We ran r2SCAN on a dilute Si solute in MnCoP (Pnma) (remark: it replaces P; with a chemical potential of -1.55 eV for the replaced atom) and found that its heat of solution with respect to the pure elemental solute is -0.97 eV.